We ran PBE on Ga on the Sn site in Li₂ZnSnS₄ (I4̄) (1/4 substitution) and found that its substitutional energy is 0.75 eV.

When Cu on the Zn site in Mg₃Zn₂CdO₆ (P31m) (1/6 substitution) is calculated with PET-OMat-S (machine-learned potential), the substitutional energy is 2.56 eV.

When Te on the I site in Cs₂FI (P4/mbm) (1/8 substitution) is calculated with r2SCAN, the substitutional energy is 2.25 eV.

When Al on the Ge site (site 2 of 2) in Ge₃SiO₈ (C2) (1/6 substitution) is calculated with PBE (remark: doubtful: it includes the strain energy of another functional's geometry), the substitutional energy is -1.47 eV.

We ran PBE on Cu on the Mn site (12-fold site) in Mg₂Mn₂N (Cmmm) (1/12 substitution) and found that its substitutional energy is -1.18 eV.

We ran PET-OMat-S (machine-learned potential) on W substituting for Hf in HfTi3CN (Amm2) (1 in 4) and found that its substitutional energy is 0.39 eV.

When N on the C site (site 3 of 3) in Hf₈C₅ (R3̄m) (1/10 substitution) is calculated with PBEsol, the substitutional energy is -2.16 eV.

When Zn on the Al site (site 1 of 3) in InAlN₂ (Cm) (1/9 substitution) is calculated with PBE, the substitutional energy is 4.00 eV.

We ran r2SCAN on Zr on the Hf site in HfTa₂C₃ (I4/mmm) (1/5 substitution) and found that its substitutional energy is 0.29 eV.

We ran SevenNet-l3i5+D3(BJ) (machine-learned potential) on Br on the S site (site 2 of 3) in Ga₈Se₅S₃ (P1) (1/6 substitution) and found that its substitutional energy is 0.19 eV.

When As on the Se site in Zn₂TeSe (P4̄m2) (1/8 substitution) is calculated with PET-OMAD-S (machine-learned potential), the substitutional energy is 1.47 eV.

When As on the Ge site in SiGe (Imm2) (-1% biaxial strain in the (001) plane ({100} in the parent tetragonal cell), 1/16 doping) is calculated with PBE, the substitutional energy is 0.32 eV.

When Bi on the Si site (site 2 of 2) in GeSi₃O₈ (P2/m) (1/12 substitution) is calculated with PBE (remark: doubtful), the substitutional energy is 8.39 eV.

We ran rev-vdW-DF2 on Se on the S site (site 3 of 6) in Cd₂HgS₃ (P3m1) (1/18 substitution) (remark: doubtful: it includes the strain energy of another functional's geometry) and found that its substitutional energy is 0.30 eV.

When Bi on the W site (next to 6 Se) in W₂Se₃Te (P3m1) (1/8 substitution) is calculated with rev-vdW-DF2 (remark: doubtful: it includes the strain energy of another functional's geometry), the substitutional energy is 4.22 eV.

We ran PBE on Cs on the Ba site in Ba₂NbTiO₆ (P4/mmm) (1/6 substitution) (remark: doubtful) and found that its substitutional energy is 2.72 eV.

We ran r2SCAN+SOC on Bi substituting for Sn in Cu3Sn (P63/mmc) (1 in 6) (remark: doubtful: it includes the strain energy of another functional's geometry) and found that its substitutional energy is 1.03 eV.

When Ca on the Ba site in BaCuRuAs₂ (I4̄m2) (1/5 substitution) is calculated with PET-OMat-S (machine-learned potential), the substitutional energy is 0.58 eV.

When As on the Te site in MoSeTe (P6̄m2) (1/8 substitution) is calculated with rev-vdW-DF2, the substitutional energy is 0.62 eV.

When Ge on the Si site (6-fold site) in NbReSi (P31m) (1/9 substitution) is calculated with PBE, the substitutional energy is 1.09 eV.

We ran PBE on B on the C site (next to 3 Si and 1 Sn) in Sn₂Si₃C₄Ge (P3m1) (1/16 substitution) (remark: doubtful) and found that its substitutional energy is -1.29 eV.

When Al on the Hg site in LaHg (P4/mmm) (+3% biaxial strain in the (001) plane, 1/16 doping) is calculated with LDA (remark: doubtful: it includes the strain energy of another functional's geometry), the substitutional energy is 0.61 eV.

We ran LAK on Hg substituting for Al (site 3 of 3) in GaAl3O6 (R3) (1 in 12) (remark: doubtful: it includes the strain energy of another functional's geometry) and found that its substitutional energy is 11.16 eV.

When Bi substituting for Sb in Au5Sb (R32) (1 in 4) is calculated with rev-vdW-DF2 (remark: doubtful: it includes the strain energy of another functional's geometry), the substitutional energy is -0.01 eV.